compound  symmetry  system  theory  remark  result
Nb2AuAl3 intermetallic  P63/mmc  -  RPBE  −2.78 eV on another face  RPBE-calculated sulfur adsorption energy ΔE_S* -2.27 eV
UIr intermetallic  Cmcm  (010) surface plane  RPBE  -  RPBE-calculated sulfur adsorption energy ΔE_S* -1.692 eV
titanium iridium silicide TiIrSi  Pnma  -  RPBE  −2.44 eV on another face  RPBE-calculated sulfur adsorption energy ΔE_S* -1.95 eV
IrCu3 intermetallic  Pnma  (010) surface plane  RPBE  -  RPBE-calculated sulfur adsorption energy ΔE_S* -1.375 eV
manganese antimonide Mn11Sb8  Pnma  (001) surface plane  RPBE  -  RPBE-calculated sulfur adsorption energy ΔE_S* -1.81 eV
calcium platinum silicide CaPtSi3  I4mm  (100) surface plane  RPBE  -  RPBE-calculated sulfur adsorption energy ΔE_S* -1.67 eV
Er2Cu11Ga6 intermetallic  R-3m  (11-20) surface plane, slab: large  RPBE  -  RPBE-calculated sulfur adsorption energy ΔE_S* -2.23 eV
(0001) hcp Ag surface  P63/mmc  -  RPBE  -  RPBE-calculated sulfur adsorption energy ΔE_S* -0.161 eV
Zr2Be17  R-3m  -  RPBE  −3.18 eV and −3.29 eV on other faces  RPBE-calculated sulfur adsorption energy ΔE_S* -2.73 eV
Rh2Ir3 intermetallic  I4/mmm  (105) surface plane, slab: large  RPBE  -  RPBE-calculated sulfur adsorption energy ΔE_S* -2.043 eV
(110) Heusler AlCo2Nb surface  -  slab: large  RPBE  -  RPBE-calculated sulfur adsorption energy ΔE_S* -2.74 eV
Pd7Se2  P21/c  (10-2) surface, slab: large  RPBE  -  RPBE-calculated sulfur adsorption energy ΔE_S* -0.67 eV
lanthanum copper silicide LaCu3Si2  C2/m  -  RPBE  −1.79 eV on another face  RPBE-calculated sulfur adsorption energy ΔE_S* -2.12 eV
Mn11Pb8 intermetallic  Pnma  (001) surface plane  RPBE  -  RPBE-calculated sulfur adsorption energy ΔE_S* -1.93 eV
(102) AsCuSiZr surface  P4/nmm  -  RPBE  -  RPBE-calculated sulfur adsorption energy ΔE_S* -1.86 eV
calcium lanthanum rhodium germanide CaLa2Rh4Ge3  P-4m2  (001) surface plane, slab: large  RPBE  -  RPBE-calculated sulfur adsorption energy ΔE_S* -2.027 eV
Lu3Ni2Ga4 intermetallic  P-6  -  RPBE  −2.80 eV on another face  RPBE-calculated sulfur adsorption energy ΔE_S* -2.287 eV
TiCu3  Pmmn  -  RPBE  -  RPBE-calculated sulfur adsorption energy ΔE_S* -2.063 eV
V3Co intermetallic  Pm-3n  (111) surface plane, slab: large  RPBE  -  RPBE-calculated sulfur adsorption energy ΔE_S* -3.319 eV
scandium nickel silicide ScNi2Si2  I4/mmm  (001) surface plane  RPBE  -  RPBE-calculated sulfur adsorption energy ΔE_S* -2.49 eV
Ag3InSb2  Cmcm  (310) surface  RPBE  relaxed again to a volume 9% larger than its try's  RPBE-calculated sulfur adsorption energy ΔE_S* 0.05 eV
barium iridium oxide Ba4Ir2O9  P321  (0001) surface plane, slab: large  RPBE  -  RPBE-calculated sulfur adsorption energy ΔE_S* -0.69 eV; RPBE adsorption energy of H relative to that of S -0.19 eV
erbium palladium silicide ErPd2Si2  I4/mmm  -  RPBE  −2.18 eV on another face  RPBE-calculated sulfur adsorption energy ΔE_S* -1.292 eV
niobium nickel arsenide NbNi4As2  P42/mnm  (110) surface plane, slab: large  RPBE  -  RPBE-calculated sulfur adsorption energy ΔE_S* -2.46 eV